DFT results

We ran Boltzmann transport at a constant relaxation time (r²SCAN's bands fitted to HSE06's, with spin-orbit coupling) on thallium indium gallium telluride (Tl₂In₃Ga₃Te₁₄) in I4̄, #82 (temperature: 600, bands: hse06, doping: 19) and found that its CRTA Seebeck coefficient α at nh = 10¹⁹ cm⁻³ and T = 600 K is 490 μV/K, its conductivity effective mass m*c for 10¹⁹ cm⁻³ p-type doping at 600 K is 2.17 m₀, its Fermi surface complexity factor at a hole concentration of 10¹⁹ cm⁻³ and 600 K is 1.1, its p-type power factor maximised over carrier concentration at 600 K for a 10 fs scattering time is 16.8 μW/(cm K²), its (S²σ)_max for hole doping along the highest-PF axis (CRTA, τ = 10 fs, T = 600 K) is 20.1 μW/(cm K²) and its thermoelectric power factor (PF) anisotropy ratio, best/worst axis, with hole doping optimised for the best axis (T = 600 K) is 2.0. When BiRhTe in P213 (temperature: 600, bands: hse06, doping: 19) is calculated with Boltzmann transport at a constant relaxation time (r²SCAN's bands fitted to HSE06's, with spin-orbit coupling), the CRTA Seebeck coefficient α at nh = 10¹⁹ cm⁻³ and T = 600 K is 291 μV/K, the conductivity effective mass m*c for 10¹⁹ cm⁻³ p-type doping at 600 K is 0.37 m₀, the Fermi surface complexity factor at a hole concentration of 10¹⁹ cm⁻³ and 600 K is 6.9, the p-type power factor maximised over carrier concentration at 600 K for a 10 fs scattering time is 57.9 μW/(cm K²), the (S²σ)_max for hole doping along the highest-PF axis (CRTA, τ = 10 fs, T = 600 K) is 57.9 μW/(cm K²) and the thermoelectric power factor (PF) anisotropy ratio, best/worst axis, with hole doping optimised for the best axis (T = 600 K) is 1.0. When As1 Cd1 Sb1 in I2₁2₁2₁, #24 (temperature: 600, bands: hse06, doping: 19) is calculated with Boltzmann transport at a constant relaxation time (r²SCAN's bands fitted to HSE06's, with spin-orbit coupling), the CRTA Seebeck coefficient α at nh = 10¹⁹ cm⁻³ and T = 600 K is 265 μV/K, the conductivity effective mass m*c for 10¹⁹ cm⁻³ p-type doping at 600 K is 0.32 m₀, the Fermi surface complexity factor at a hole concentration of 10¹⁹ cm⁻³ and 600 K is 1.3, the p-type power factor maximised over carrier concentration at 600 K for a 10 fs scattering time is 30.6 μW/(cm K²), the (S²σ)_max for hole doping along the highest-PF axis (CRTA, τ = 10 fs, T = 600 K) is 37.2 μW/(cm K²) and the thermoelectric power factor (PF) anisotropy ratio, best/worst axis, with hole doping optimised for the best axis (T = 600 K) is 1.4. When I1 Nb1 Te3 in C2/c, #15 (temperature: 600, bands: hse06, doping: 19) is calculated with Boltzmann transport at a constant relaxation time (r²SCAN's bands fitted to HSE06's, with spin-orbit coupling), the CRTA Seebeck coefficient α at nh = 10¹⁹ cm⁻³ and T = 600 K is 406 μV/K, the conductivity effective mass m*c for 10¹⁹ cm⁻³ p-type doping at 600 K is 0.50 m₀, the Fermi surface complexity factor at a hole concentration of 10¹⁹ cm⁻³ and 600 K is 3.6, the p-type power factor maximised over carrier concentration at 600 K for a 10 fs scattering time is 24.6 μW/(cm K²), the (S²σ)_max for hole doping along the highest-PF axis (CRTA, τ = 10 fs, T = 600 K) is 65.1 μW/(cm K²) and the thermoelectric power factor (PF) anisotropy ratio, best/worst axis, with hole doping optimised for the best axis (T = 600 K) is 81.3. When Pb2GeTeSe2 in P3m1 (temperature: 600, bands: hse06, doping: 19) is calculated with Boltzmann transport at a constant relaxation time (r²SCAN's bands fitted to HSE06's, with spin-orbit coupling), the CRTA Seebeck coefficient α at nh = 10¹⁹ cm⁻³ and T = 600 K is 354 μV/K, the conductivity effective mass m*c for 10¹⁹ cm⁻³ p-type doping at 600 K is 0.26 m₀, the Fermi surface complexity factor at a hole concentration of 10¹⁹ cm⁻³ and 600 K is 5.4, the p-type power factor maximised over carrier concentration at 600 K for a 10 fs scattering time is 56.1 μW/(cm K²), the (S²σ)_max for hole doping along the highest-PF axis (CRTA, τ = 10 fs, T = 600 K) is 65.5 μW/(cm K²) and the thermoelectric power factor (PF) anisotropy ratio, best/worst axis, with hole doping optimised for the best axis (T = 600 K) is 1.2. We ran Boltzmann transport at a constant relaxation time (r²SCAN's bands fitted to HSE06's, with spin-orbit coupling) on Al1 Cd1 Sb1 Se1 in R3m, #160 (temperature: 600, bands: hse06, doping: 19) and found that its CRTA Seebeck coefficient α at nh = 10¹⁹ cm⁻³ and T = 600 K is 283 μV/K, its conductivity effective mass m*c for 10¹⁹ cm⁻³ p-type doping at 600 K is 0.38 m₀, its Fermi surface complexity factor at a hole concentration of 10¹⁹ cm⁻³ and 600 K is 1.3, its p-type power factor maximised over carrier concentration at 600 K for a 10 fs scattering time is 10.0 μW/(cm K²), its (S²σ)_max for hole doping along the highest-PF axis (CRTA, τ = 10 fs, T = 600 K) is 14.2 μW/(cm K²) and its thermoelectric power factor (PF) anisotropy ratio, best/worst axis, with hole doping optimised for the best axis (T = 600 K) is 9.7. We ran Boltzmann transport at a constant relaxation time (r²SCAN's bands fitted to HSE06's, with spin-orbit coupling) on As2 Pd5 Se8 in C2/c, #15 (temperature: 600, bands: hse06, doping: 19) and found that its CRTA Seebeck coefficient α at nh = 10¹⁹ cm⁻³ and T = 600 K is 463 μV/K, its conductivity effective mass m*c for 10¹⁹ cm⁻³ p-type doping at 600 K is 2.69 m₀, its Fermi surface complexity factor at a hole concentration of 10¹⁹ cm⁻³ and 600 K is 0.6, its p-type power factor maximised over carrier concentration at 600 K for a 10 fs scattering time is 9.2 μW/(cm K²), its (S²σ)_max for hole doping along the highest-PF axis (CRTA, τ = 10 fs, T = 600 K) is 15.0 μW/(cm K²) and its thermoelectric power factor (PF) anisotropy ratio, best/worst axis, with hole doping optimised for the best axis (T = 600 K) is 25.8. When strontium lead selenide (SrPb₄Se₅) in I4/m, #87 (temperature: 600, bands: hse06, doping: 19) is calculated with Boltzmann transport at a constant relaxation time (r²SCAN's bands fitted to HSE06's, with spin-orbit coupling), the CRTA Seebeck coefficient α at nh = 10¹⁹ cm⁻³ and T = 600 K is 437 μV/K, the conductivity effective mass m*c for 10¹⁹ cm⁻³ p-type doping at 600 K is 0.41 m₀, the Fermi surface complexity factor at a hole concentration of 10¹⁹ cm⁻³ and 600 K is 6.9, the p-type power factor maximised over carrier concentration at 600 K for a 10 fs scattering time is 43.1 μW/(cm K²), the (S²σ)_max for hole doping along the highest-PF axis (CRTA, τ = 10 fs, T = 600 K) is 76.5 μW/(cm K²) and the thermoelectric power factor (PF) anisotropy ratio, best/worst axis, with hole doping optimised for the best axis (T = 600 K) is 2.9. We ran Boltzmann transport at a constant relaxation time (r²SCAN's bands fitted to HSE06's, with spin-orbit coupling) on Bi4 Pb5 Se2 Sn2 Te11 in P1̄, #2 (temperature: 600, bands: hse06, doping: 19) and found that its CRTA Seebeck coefficient α at nh = 10¹⁹ cm⁻³ and T = 600 K is 207 μV/K, its conductivity effective mass m*c for 10¹⁹ cm⁻³ p-type doping at 600 K is 0.69 m₀, its Fermi surface complexity factor at a hole concentration of 10¹⁹ cm⁻³ and 600 K is 1.9, its p-type power factor maximised over carrier concentration at 600 K for a 10 fs scattering time is 16.9 μW/(cm K²), its (S²σ)_max for hole doping along the highest-PF axis (CRTA, τ = 10 fs, T = 600 K) is 21.1 μW/(cm K²) and its thermoelectric power factor (PF) anisotropy ratio, best/worst axis, with hole doping optimised for the best axis (T = 600 K) is 2.2. When indium gallium nitride (In₅Ga₂N₇) in P3₁, #144 (temperature: 600, bands: hse06, doping: 19) is calculated with Boltzmann transport at a constant relaxation time (r²SCAN's bands fitted to HSE06's, with spin-orbit coupling), the CRTA Seebeck coefficient α at nh = 10¹⁹ cm⁻³ and T = 600 K is 506 μV/K, the conductivity effective mass m*c for 10¹⁹ cm⁻³ p-type doping at 600 K is 1.16 m₀, the Fermi surface complexity factor at a hole concentration of 10¹⁹ cm⁻³ and 600 K is 3.3, the p-type power factor maximised over carrier concentration at 600 K for a 10 fs scattering time is 35.1 μW/(cm K²), the (S²σ)_max for hole doping along the highest-PF axis (CRTA, τ = 10 fs, T = 600 K) is 41.0 μW/(cm K²) and the thermoelectric power factor (PF) anisotropy ratio, best/worst axis, with hole doping optimised for the best axis (T = 600 K) is 1.3. We ran Boltzmann transport at a constant relaxation time (r²SCAN's bands fitted to HSE06's, with spin-orbit coupling) on zinc antimonide (ZnSb₂) in P2₁/c, #14 (temperature: 600, bands: hse06, doping: 19) and found that its CRTA Seebeck coefficient α at nh = 10¹⁹ cm⁻³ and T = 600 K is 325 μV/K, its conductivity effective mass m*c for 10¹⁹ cm⁻³ p-type doping at 600 K is 0.30 m₀, its Fermi surface complexity factor at a hole concentration of 10¹⁹ cm⁻³ and 600 K is 3.0, its p-type power factor maximised over carrier concentration at 600 K for a 10 fs scattering time is 16.7 μW/(cm K²), its (S²σ)_max for hole doping along the highest-PF axis (CRTA, τ = 10 fs, T = 600 K) is 37.1 μW/(cm K²) and its thermoelectric power factor (PF) anisotropy ratio, best/worst axis, with hole doping optimised for the best axis (T = 600 K) is 15.6. When potassium lead lanthanum selenide (KPb₄LaSe₆) in I4₁/amd, #141 (temperature: 600, bands: hse06, doping: 19) is calculated with Boltzmann transport at a constant relaxation time (r²SCAN's bands fitted to HSE06's, with spin-orbit coupling), the CRTA Seebeck coefficient α at nh = 10¹⁹ cm⁻³ and T = 600 K is 360 μV/K, the conductivity effective mass m*c for 10¹⁹ cm⁻³ p-type doping at 600 K is 0.37 m₀, the Fermi surface complexity factor at a hole concentration of 10¹⁹ cm⁻³ and 600 K is 3.2, the p-type power factor maximised over carrier concentration at 600 K for a 10 fs scattering time is 22.5 μW/(cm K²), the (S²σ)_max for hole doping along the highest-PF axis (CRTA, τ = 10 fs, T = 600 K) is 33.5 μW/(cm K²) and the thermoelectric power factor (PF) anisotropy ratio, best/worst axis, with hole doping optimised for the best axis (T = 600 K) is 63.0. When intermetallic Na₂ZnPbSn₄ in P1, #1 (temperature: 600, bands: hse06, doping: 19) is calculated with Boltzmann transport at a constant relaxation time (r²SCAN's bands fitted to HSE06's, with spin-orbit coupling), the CRTA Seebeck coefficient α at nh = 10¹⁹ cm⁻³ and T = 600 K is 363 μV/K, the conductivity effective mass m*c for 10¹⁹ cm⁻³ p-type doping at 600 K is 0.38 m₀, the Fermi surface complexity factor at a hole concentration of 10¹⁹ cm⁻³ and 600 K is 3.7, the p-type power factor maximised over carrier concentration at 600 K for a 10 fs scattering time is 28.7 μW/(cm K²), the (S²σ)_max for hole doping along the highest-PF axis (CRTA, τ = 10 fs, T = 600 K) is 46.4 μW/(cm K²) and the thermoelectric power factor (PF) anisotropy ratio, best/worst axis, with hole doping optimised for the best axis (T = 600 K) is 2.5.